First-principles data

vdW-DF2 run on CaCl2-type VO2 (Pnnm), neutral V vacancy, 24-atom cell, O-rich (remark: doubtful: it includes the strain energy of another functional's geometry) finished: defect formation energy = -3.00 eV
TPSS run on ordered CdSe₀.₅Te₀.₅ (R3m), neutral Cd vacancy defect (Vac_Cd) (next to 1 Se and 3 Te), 28-site supercell, all Δμ = 0 relative to the elemental phases (remark: doubtful: it includes the strain energy of another functional's geometry) finished: defect formation energy = 2.24 eV
r2SCAN run on HfTa₂NbC₄ (C2/m), neutral C vacancy defect (Vac_C) (next to 1 Hf, 2 Nb and 3 Ta), 32-site supercell, all Δμ = 0 relative to the elemental phases finished: defect formation energy = 0.77 eV
SevenNet-0 (machine-learned potential) run on corundum-type In₂O₃, neutral O vacancy defect (Vac_O), supercell of 30 atoms, under oxygen-rich conditions finished: defect formation energy = 3.56 eV
PBE run on SrAl4 (I4/mmm), neutral Sr vacancy, 25-atom cell, Sr-rich finished: defect formation energy = 2.61 eV
PBEsol run on VFeCoSi (F-43m), neutral Co-on-Fe antisite, 32-atom cell, from the pure elements (remark: doubtful: it includes the strain energy of another functional's geometry) finished: defect formation energy = 0.12 eV
LDA run on Be4NiSi (F-43m), neutral Be-on-Ni antisite, 24-atom cell, from the pure elements (remark: doubtful: it includes the strain energy of another functional's geometry) finished: defect formation energy = 2.18 eV
PET-OMAD-S (machine-learned potential) run on ZnGeAs₂ (R3m), neutral interstitial Li (Liᵢ), 28-site supercell, all Δμ = 0 relative to the elemental phases finished: defect formation energy = -0.94 eV
PBE+D3(BJ) run on Mo4S7Se (Pm), neutral Mo vacancy (site 2 of 4), 24-atom cell, from the pure elements finished: defect formation energy = 6.06 eV
r2SCAN run on ordered Ge₀.₅Si₀.₅O₂ (C2), neutral interstitial F (Fᵢ), 36-site supercell, all Δμ = 0 relative to the elemental phases finished: defect formation energy = 0.09 eV
PBE run on CsRbNi2Cl6 (P-6m2), neutral Cl vacancy (site 1 of 2), 30-atom cell, from the pure elements finished: defect formation energy = 1.83 eV
MACE-MPA-0 (machine-learned potential) run on ordered Mg₀.₂₅Zn₀.₇₅O (Cm), neutral Mg vacancy defect (Vac_Mg) (site 1 of 2), 32-site supercell, all Δμ = 0 relative to the elemental phases finished: defect formation energy = 6.93 eV
PBE run on TaRuN (P4/nmm), neutral N vacancy defect (Vac_N), 24-site supercell, all Δμ = 0 relative to the elemental phases finished: defect formation energy = 1.37 eV
PBE run on LiCo₂O₄ (P2/m), neutral Li vacancy defect (Vac_Li), 28-site supercell, all Δμ = 0 relative to the elemental phases finished: defect formation energy = 3.37 eV
PBE+D3(BJ) run on ordered In₀.₅Al₀.₅P₀.₅As₀.₅ (R3m), neutral As self-interstitial (Asᵢ), (0001) biaxial strain ε = -1.5% (indexed on the ordered crystal's axes), 28 atoms per cell, elemental reference states (remark: doubtful: it includes the strain energy of another functional's geometry) finished: defect formation energy = 2.61 eV
PBE run on WIr₃O₈ (Cmmm), neutral O vacancy defect (Vac_O) (site 1 of 3), 24-site supercell, all Δμ = 0 relative to the elemental phases finished: defect formation energy = 3.29 eV
PET-OMAD-S (machine-learned potential) run on ordered W₀.₂₅Mo₀.₇₅Te₂ (Imm2), neutral Te vacancy defect (Vac_Te) (site 4 of 4), 24-site supercell, all Δμ = 0 relative to the elemental phases (remark: doubtful: it includes the strain energy of another functional's geometry) finished: defect formation energy = 2.94 eV
PBEsol run on beta-Si₃N₄, neutral Si vacancy defect (Vac_Si), supercell of 42 atoms, under nitrogen-rich conditions finished: defect formation energy = 9.04 eV
PET-OMat-S (machine-learned potential) run on TaNbVN₃ (P3m1), neutral antisite Nb on the vanadium sublattice (Nb_V), 24-site supercell, all Δμ = 0 relative to the elemental phases finished: defect formation energy = 0.00 eV
PET-MAD-S 1.6 (machine-learned potential) run on Si7C (C2/m), neutral Si vacancy (site 1 of 7), 32-atom cell, Si-rich finished: defect formation energy = 2.09 eV
MACE-MPA-0+D3(BJ) (machine-learned potential) run on Zr₃Ge₃N₈ (R-3m), neutral Zr vacancy defect (Vac_Zr) (4-fold site), 28-site supercell, all Δμ = 0 relative to the elemental phases finished: defect formation energy = 8.38 eV
PBE run on BeSO₄ (I-4), neutral Be vacancy defect (Vac_Be), 30-site supercell, all Δμ = 0 relative to the elemental phases (remark: doubtful: it includes the strain energy of another functional's geometry) finished: defect formation energy = 9.12 eV
LDA run on BPS₄ (I222), neutral antisite P on the S sublattice (P_S), in-plane strain: +2.4% biaxial, plane: (001), cell size: 36 atoms, μ_i = μ_i(pure element) (remark: doubtful: it includes the strain energy of another functional's geometry) finished: defect formation energy = 1.93 eV
PBE+D3(BJ) run on MgSnBi₂ (R3m), neutral Bi vacancy defect (Vac_Bi) (next to 3 Mg and 1 Sn), 28-site supercell, all Δμ = 0 relative to the elemental phases (remark: doubtful: it includes the strain energy of another functional's geometry) finished: defect formation energy = 0.70 eV
rev-vdW-DF2 run on ordered W₀.₅Mo₀.₅S₁.₇₅Se₀.₂₅ (Cm), neutral antisite Se on the W sublattice (Se_W) (next to 6 S), 24-site supercell, all Δμ = 0 relative to the elemental phases (remark: doubtful: it includes the strain energy of another functional's geometry) finished: defect formation energy = 6.39 eV
SevenNet-l3i5 (machine-learned potential) run on ordered Mg₀.₅Zn₀.₅O (R-3m), neutral antisite Mg on the Zn sublattice (Mg_Zn), 64-site supercell, all Δμ = 0 relative to the elemental phases finished: defect formation energy = -2.82 eV
SevenNet-0+D3(BJ) (machine-learned potential) run on CdZn₅O₆ (P3m1), neutral O vacancy defect (Vac_O) (site 5 of 6), 36-site supercell, all Δμ = 0 relative to the elemental phases finished: defect formation energy = 4.44 eV
SevenNet-0 (machine-learned potential) run on SnGe3Se2Te2 (P1), neutral Ge vacancy (site 3 of 3), 32-atom cell, from the pure elements (remark: doubtful) finished: defect formation energy = 0.20 eV
LDA run on BN (Fmm2), neutral B vacancy defect (Vac_B), supercell of 24 atoms, under boron-rich conditions (remark: doubtful: it includes the strain energy of another functional's geometry) finished: defect formation energy = 10.47 eV
RPBE run on ZrCoBi (F-43m), neutral antisite Bi on the Zr sublattice (Bi_Zr), 48-site supercell, all Δμ = 0 relative to the elemental phases (remark: doubtful: it includes the strain energy of another functional's geometry) finished: defect formation energy = 3.06 eV
vdW-DF-cx run on PtSeTe (P3m1), neutral Se-on-Pt antisite, 27-atom cell, from the pure elements (remark: doubtful: it includes the strain energy of another functional's geometry) finished: defect formation energy = 1.00 eV
PBE run on Ni2Al5 (P63/mmc), neutral Al vacancy (next to 8 Al and 3 Ni), 28-atom cell, Al-rich finished: defect formation energy = 0.67 eV